crystal & case & method & remark & result \\
\hline
adsorbed Al(C$_{2}$H$_{5}$)$_{3}$ on NiAl(110) (mixed Al/Ni termination, CH$_{2}$CHCH$_{2}$ precoverage 2.1 nm⁻²) & simulation cell of 0.94 nm² in the surface plane & RPBE//rev-vdW-DF2 & the same calculation in rev-vdW-DF2 missed its lab check on clean surfaces & adsorbate binding energy (negative = attractive) 0.55 eV; adsorption energy penalty vs. the clean surface (positive = weaker binding) 0.39 eV \\
surface-bound Al(N(CH$_{3}$)$_{2}$)2(Me-amd) on RhAl(110) terminated by both aluminum and rhodium atoms & Me-amd: N,N'-dimethylacetamidinate & r2SCAN+rVV10//rev-vdW-DF2 & the same calculation in rev-vdW-DF2 missed its lab check & adsorbate binding energy (negative = attractive) -2.87 eV; E$_{f}$ (vs. Al(s), CH$_{4}$(g), NH$_{3}$(g), H$_{2}$(g)) 4.90 eV \\
atomic H adsorbed on AlN(10-10), with one F on each top Al and one H on each top N & coverage 1.08 per nm² & HSE06-D3//r2SCAN+rVV10 & not checked against measurements & electronic adsorption energy ΔE$_{ads}$, exothermic negative -0.06 eV; adsorption energy relative to ½ H$_{2}$ 2.21 eV \\
atomic Cl adsorbed on bare β-Si3N4(10-10) & coverage 0.76 per nm² & HSE06-D3//r2SCAN+rVV10 & not checked against measurements & electronic adsorption energy ΔE$_{ads}$, exothermic negative -4.40 eV; adsorption energy relative to ½ Cl$_{2}$ -3.09 eV \\
SiBr$_{4}$ adsorbed on the fluorinated m-HfO$_{2}$(-111) surface with a surface F density of 18.3 nm⁻² & non-dissociative adsorption, θ = 0.76 nm⁻² & HSE06-D3//r2SCAN+rVV10 & not checked against measurements; the surface is metastable, as it has a lower form & electronic adsorption energy ΔE$_{ads}$, exothermic negative -0.71 eV \\
MoOCl$_{4}$ on the (110) surface of molybdenum precovered with 5.3 NH species per nm² & simulation cell of 1.12 nm² in the surface plane & r2SCAN+rVV10//rev-vdW-DF2 & the same calculation in rev-vdW-DF2 missed its lab check on clean surfaces; the layer rearranges into a higher form than its reference, and a lower one may exist; a pose with a barely broken bond is lower; an adsorbed state may be short-lived; it may split as it lands & adsorbate binding energy (negative = attractive) -6.37 eV; adsorption energy penalty vs. the clean surface (positive = weaker binding) 0.42 eV \\
atomic Cl coadsorbed with a pre-existing Co adlayer (2.7 atoms nm⁻²) on Si-terminated CoSi$_{2}$(111) & simulation cell of 1.12 nm² in the surface plane & RPBE//rev-vdW-DF2 & the same calculation in rev-vdW-DF2 missed its lab check on clean surfaces & adsorbate binding energy (negative = attractive) -2.87 eV; adsorption energy penalty vs. the clean surface (positive = weaker binding) -0.12 eV \\
hexafluoroacetylacetone (enol) adsorbed on Co(0001), with a full layer of H in fcc hollows & non-dissociative adsorption, θ = 1.19 nm⁻² & r2SCAN+rVV10 & not checked against measurements & electronic adsorption energy ΔE$_{ads}$, exothermic negative -0.67 eV \\
atomic F adsorbed on Si-terminated C54-TiSi2(111) precovered with 8.8 Si per nm² & 1.36 nm² cell & r2SCAN+rVV10//rev-vdW-DF2 & the same calculation in rev-vdW-DF2 missed its lab check on clean surfaces & adsorbate binding energy (negative = attractive) -4.96 eV; adsorption energy penalty vs. the clean surface (positive = weaker binding) -0.12 eV \\
VCp2 adsorbed on hydroxylated α-Al2O3(0001), with 15.3 bridging OH per nm² & non-dissociative adsorption, θ = 0.73 nm⁻² & rev-vdW-DF2//r2SCAN+rVV10 & not checked against measurements & electronic adsorption energy ΔE$_{ads}$, exothermic negative -0.67 eV \\
BCl$_{3}$ on the bare tantalum (110) surface & non-dissociative adsorption, θ = 0.81 nm⁻² & rev-vdW-DF2 & the same calculation in r2SCAN+rVV10 missed its lab check; at best metastable, as a reacted form is lower in r2SCAN+rVV10 & electronic adsorption energy ΔE$_{ads}$, exothermic negative -2.18 eV \\
AlMe2Cl adsorbed on bare Ir(111) & coverage 0.98 per nm², intact & r2SCAN+rVV10 & this method missed its lab check; partly dissociated, with a bond stretched by over 18%; counts from the monomer, though the vapour can be largely dimers & electronic adsorption energy ΔE$_{ads}$, exothermic negative -2.44 eV \\
CO$_{2}$ on an unpassivated Ge(100) wafer surface, p(2×2) with buckled dimers & non-dissociative adsorption, θ = 0.78 nm⁻² & r2SCAN+rVV10 & this method missed its lab check & electronic adsorption energy ΔE$_{ads}$, exothermic negative -0.28 eV \\
atomic F adsorbed on bare cubic TaN(100), distorted & surface concentration 0.65E14 cm-2 & RPA@PBEsol//r2SCAN+rVV10 & not checked against measurements; distant slab atoms move, so it may depend on the cell's size; the thin slab distorts; the surface is metastable, as it has a lower form & electronic adsorption energy ΔE$_{ads}$, exothermic negative -5.22 eV \\
SiMe3(NMe2) adsorbed on Si(111), with one Cl on each top Si atom & non-dissociative adsorption, θ = 0.87 nm⁻² & rev-vdW-DF2//r2SCAN+rVV10 & not checked against measurements & electronic adsorption energy ΔE$_{ads}$, exothermic negative -0.44 eV \\
Cl* on O-precovered, Si-terminated tetragonal MoSi$_{2}$(112) (12.1 O/nm²) & simulation cell of 1.24 nm² in the surface plane & RPBE//rev-vdW-DF2 & the same calculation in rev-vdW-DF2 missed its lab check on clean surfaces; the surface itself rearranges; the layer has a lower arrangement that the search missed; may include a further rebuilding of the surface & adsorbate binding energy (negative = attractive) -2.96 eV; adsorption energy penalty vs. the clean surface (positive = weaker binding) 0.49 eV \\
C$_{2}$H$_{4}$ adsorbate on Ru(10-11) & - & optB88-vdW//rev-vdW-DF2 & the same calculation in rev-vdW-DF2 missed its lab check & adsorbate binding energy (negative = attractive) -1.51 eV; ΔE$_{form}$ (ref. CH$_{4}$(g) and H$_{2}$(g)) 0.81 eV \\
SiH2(NMe2)2 adsorbed on bare monoclinic ZrO2(-111) & non-dissociative adsorption, θ = 0.75 nm⁻² & r2SCAN+rVV10 & not checked against measurements & electronic adsorption energy ΔE$_{ads}$, exothermic negative -2.21 eV \\
SiMe3Cl adsorbed on bare TiN(100) & coverage 0.86 per nm², intact & r2SCAN+rVV10 & this method missed its lab check; at best metastable, as a reacted form is lower in r2SCAN+rVV10 & electronic adsorption energy ΔE$_{ads}$, exothermic negative -0.70 eV \\
freestanding MoSe$_{2}$ monolayer with adsorbed HfCl$_{4}$ & non-dissociative adsorption, θ = 0.66 nm⁻² & rev-vdW-DF2//r2SCAN+rVV10 & not checked against measurements & electronic adsorption energy ΔE$_{ads}$, exothermic negative -0.41 eV \\
aniline adsorbed on bare Si0.5Ge0.5(100), with buckled dimers (p(2×2)) & coverage 0.82 per nm², intact & ωB97M-V//r2SCAN+rVV10 & the same calculation in r2SCAN+rVV10 missed its lab check; one random arrangement of the alloy & electronic adsorption energy ΔE$_{ads}$, exothermic negative -1.80 eV \\
Al(C2H5)3 adsorbed on Al-terminated θ-CuAl2(001) precovered with 1.1 dmap per nm² & 1.83 nm² cell, dmap: 1-dimethylamino-2-propoxide & r2SCAN+rVV10//rev-vdW-DF2 & the same calculation in rev-vdW-DF2 missed its lab check on clean surfaces; it may split as it lands & adsorbate binding energy (negative = attractive) -1.30 eV \\
Ta(NMe2)5 adsorbed on bare amorphous InGaZnO4 & coverage 0.86 per nm², intact & r2SCAN+rVV10 & not checked against measurements; partly dissociated, with a bond stretched by over 18%; one small patch, and a learned potential made the glass; at best metastable, as a reacted form is lower in r2SCAN+rVV10; a bond of the surface opens & electronic adsorption energy ΔE$_{ads}$, exothermic negative -3.58 eV \\
AlCl3 adsorbed on a free monolayer of h-BN & coverage 0.74 per nm², intact & rev-vdW-DF2//r2SCAN+rVV10 & not checked against measurements; counts from the monomer, though the vapour can be largely dimers & electronic adsorption energy ΔE$_{ads}$, exothermic negative -0.71 eV \\
RhCl(CO)$_{2}$ on the (111) surface of rhodium precovered with 6.0 hydrogen atoms per nm² & simulation cell of 1.01 nm² in the surface plane & rev-vdW-DF2 & this method missed its lab check on clean surfaces & adsorbate binding energy (negative = attractive) -3.38 eV; adsorption energy penalty vs. the clean surface (positive = weaker binding) 0.20 eV \\
N2 adsorbed on amorphous SiO2 with 4.1 Si-CH3 per nm² & coverage 0.69 per nm², intact & rev-vdW-DF2//r2SCAN+rVV10 & not checked against measurements; one small patch, and a learned potential made the glass & electronic adsorption energy ΔE$_{ads}$, exothermic negative -0.18 eV \\
Hf(NMe2)4 adsorbed on GaN(0001), with NH2 on three in four of the top Ga atoms and NH3 on the rest & non-dissociative adsorption, θ = 0.95 nm⁻² & rev-vdW-DF2//r2SCAN+rVV10 & not checked against measurements; the slab has an unscreened polarization field & electronic adsorption energy ΔE$_{ads}$, exothermic negative -0.60 eV \\
ZnEt2 adsorbed on bare wurtzite ZnO(10-10) & non-dissociative adsorption, θ = 0.54 nm⁻² & rev-vdW-DF2//r2SCAN+rVV10 & not checked against measurements; at best metastable, as a reacted form is lower in r2SCAN+rVV10 & electronic adsorption energy ΔE$_{ads}$, exothermic negative -1.31 eV \\
freestanding MoS$_{2}$ monolayer with adsorbed CH$_{2}$ & non-dissociative adsorption, θ = 0.72 nm⁻² & ωB97M-V//r2SCAN+rVV10 & not checked against measurements & electronic adsorption energy ΔE$_{ads}$, exothermic negative -1.75 eV \\
acetylacetone (enol) adsorbed on amorphous Si2N2O with 1.7 NH2, 3.4 OH and 3.4 NH per nm² & coverage 0.85 per nm², intact & r2SCAN+rVV10 & not checked against measurements; one small patch, and a learned potential made the glass; the surface is metastable, as it has a lower form & electronic adsorption energy ΔE$_{ads}$, exothermic negative -0.81 eV \\
NO adsorbed on the clean β-Ga$_{2}$O$_{3}$(010) surface & non-dissociative adsorption, θ = 0.73 nm⁻² & RPBE-D3//r2SCAN+rVV10 & not checked against measurements; the surface is metastable, as it has a lower form; a bond of the surface opens & electronic adsorption energy ΔE$_{ads}$, exothermic negative -0.43 eV \\
atomic H adsorbed on bare diamond(100), with symmetric dimers (2×1) & coverage 0.99 per nm² & r2SCAN+rVV10 & this method missed its lab check & electronic adsorption energy ΔE$_{ads}$, exothermic negative -4.24 eV; adsorption energy relative to ½ H$_{2}$ -1.91 eV \\